According to PET-OMat-S (machine-learned potential), PbIn2Te4 (I422, no. 97) has a lowest optical phonon frequency at Γ (imaginary shown as negative) of -51.08 1/cm.
According to HSE, Cs2CrBr6 (Fm-3m, no. 225) (+3% [110] uniaxial strain) has a calculated Eg of 0.00 eV.
According to SOGGA, Nb3Se2 (I4/mmm) has a calculated Eg of 0.00 eV.
According to MACE-MPA-0 (machine-learned potential), TiFe2Sn (P4/mmm, no. 123) has a C44 of 97.67 GPa, a Poisson's ratio νH in the Hill approximation of 0.272, a longitudinal sound velocity vl (polycrystalline) of 5.372 km/s, an aggregate shear-wave velocity VS of 3.007 km/s and an elastic Debye temperature θD of 412.1 K.